First-principles data

Calculations on lanthanum zirconium nitride (LaZr$_3$N$_4$) in Pm$\bar{3}$m with DFT (PBEsol) yield an isotropic Poisson ratio (VRH) of 0.257, a longitudinal sound velocity v$_l$ (polycrystalline) of 7.319 km/s, a transverse wave speed c$_T$ in a polycrystalline solid of 4.188 km/s and a Debye temperature (elastic) of 584.9 K. Calculations on CrAl$_4$ intermetallic in Im$\bar{3}$m with HSE06 hybrid DFT yield an isotropic Poisson ratio (VRH) of 0.202, a longitudinal sound velocity v$_l$ (polycrystalline) of 8.139 km/s, a transverse wave speed c$_T$ in a polycrystalline solid of 4.975 km/s and a Debye temperature (elastic) of 625.8 K.